{"compound": "chalcopyrite LiGaTe₂", "method": "an optimally tuned hybrid (PBE-based, with a spin-orbit correction)", "calculated band gap indirectness (E_dir − Eg) from the optimally tuned hybrid [eV]": 0.11}
{"compound": "B8 MgTe", "method": "an optimally tuned hybrid (PBE-based, with a spin-orbit correction)", "calculated band gap indirectness (E_dir − Eg) from the optimally tuned hybrid [eV]": 1.36}
{"compound": "dolomite-type MgSn(BO₃)₂", "method": "an optimally tuned hybrid (PBE-based, with a spin-orbit correction)", "calculated band gap indirectness (E_dir − Eg) from the optimally tuned hybrid [eV]": 0.08}
{"compound": "CaCO₃", "space_group": "P2₁/c", "method": "an optimally tuned hybrid (PBE-based)", "calculated band gap indirectness (E_dir − Eg) from the optimally tuned hybrid [eV]": 0.29, "SR exact-exchange weight from optimal tuning [%]": 34.8, "position variance ⟨r²⟩ − ⟨r⟩² of the tuning Wannier function [Å²]": 0.90}